| compound | symmetry | functional | remark | result |
|---|---|---|---|---|
| Y8SiAs4S3 | R-3m | r²SCAN | - | C11 158 GPa; C12 40.8 GPa; C13 53.8 GPa; C33 143 GPa; C44 71.0 GPa; C14 -18.1 GPa |
| MnPtCr2O8 | Cmmm | r2SCAN+U | - | C44 151 GPa; C55 83.9 GPa; C66 30.1 GPa |
| Ga3 Mn1 Zr4 | Pmm2 | r²SCAN | - | C44 62.1 GPa; C55 53.6 GPa; C66 107 GPa |
| SrCaIn4O8 | R3m | r²SCAN | - | C11 188 GPa; C12 107 GPa; C13 93.6 GPa; C33 187 GPa; C44 28.4 GPa; C14 11.9 GPa |
| La3 Ni1 S7 Si1 | P1 | r²SCAN | - | C11 100 GPa; C12 45.8 GPa; C13 46.0 GPa; C22 111 GPa; C23 43.7 GPa; C33 112 GPa |
| Ca1 Ni5 Si2 | Immm | r²SCAN | - | C11 189 GPa; C12 95.5 GPa; C13 96.8 GPa; C22 288 GPa; C23 79.1 GPa; C33 212 GPa |
| La1 Mg1 Pd1 Zn2 | Imm2 | r²SCAN | - | C44 33.2 GPa; C55 29.6 GPa; C66 24.0 GPa |
| C5H4N2O5Sr | P21/c | r2SCAN+rVV10 | - | C11 140 GPa; C12 42.1 GPa; C13 34.7 GPa; C22 74.8 GPa; C23 33.0 GPa; C33 58.5 GPa |
| Rb2HAsO4·2H2O | P21/c | r²SCAN | - | C46 1.6 GPa |
| Au1 Ge4 La2 Pt1 | Amm2 | r²SCAN | - | C11 146 GPa; C12 63.8 GPa; C13 85.1 GPa; C22 135 GPa; C23 74.1 GPa; C33 156 GPa |
| Ga1 Ti1 V4 | Cmmm | r²SCAN | - | C44 78.2 GPa; C55 57.7 GPa; C66 72.6 GPa |
| Cs4 P2 Pd1 S8 | P-1 | r2SCAN+rVV10 | - | C44 8.8 GPa; C55 7.8 GPa; C66 6.9 GPa; C14 -1.8 GPa; C15 0.3 GPa; C16 -3.7 GPa |
| Fe1 Nb1 Pt4 | C2/m | r²SCAN | - | C44 80.1 GPa; C55 100 GPa; C66 106 GPa; C15 25.3 GPa; C25 -52.0 GPa; C35 10.9 GPa |
| O7 P2 Pd1 Sr1 | Imma | r²SCAN | - | C44 46.1 GPa; C55 26.3 GPa; C66 19.2 GPa |
| Cu1 Hf1 Zn1 | P-6m2 | r²SCAN | - | C11 238 GPa; C12 83.1 GPa; C13 102 GPa; C33 128 GPa; C44 44.3 GPa |
| As4 Pd4 Ti3 | Pm | r²SCAN | - | C44 48.8 GPa; C55 50.5 GPa; C66 71.4 GPa; C15 1.6 GPa; C25 -1.4 GPa; C35 4.6 GPa |
| Ge2 La2 N1 Sc2 | I4/mmm | r²SCAN | - | C11 181 GPa; C12 59.8 GPa; C13 34.5 GPa; C33 145 GPa; C44 42.1 GPa; C66 92.7 GPa |
| NiRhTe4 | P2/m | r2SCAN+rVV10 | - | C46 7.6 GPa |
| B1 Ni4 Tb1 | P6/mmm | r²SCAN | - | C11 286 GPa; C12 109 GPa; C13 117 GPa; C33 322 GPa; C44 75.3 GPa |
| Bi4 O11 Ta2 | P-1 | r²SCAN | - | C44 30.9 GPa; C55 36.1 GPa; C66 68.1 GPa; C14 -4.7 GPa; C15 -13.2 GPa; C16 0.3 GPa |
| Sc2Pt4Al3 | Cmce | r²SCAN | elastically unstable | C44 56.3 GPa; C55 91.2 GPa; C66 -9.0 GPa |
| Au1 S4 V2 | Imm2 | r²SCAN | - | C11 130 GPa; C12 20.7 GPa; C13 18.2 GPa; C22 187 GPa; C23 16.1 GPa; C33 114 GPa |
| Bi1 F1 O3 V1 | P21/c | r2SCAN+U | - | C46 0.4 GPa |
| Ge1 Pd2 Rh1 | Fmmm | r²SCAN | - | C11 244 GPa; C12 137 GPa; C13 150 GPa; C22 254 GPa; C23 159 GPa; C33 289 GPa |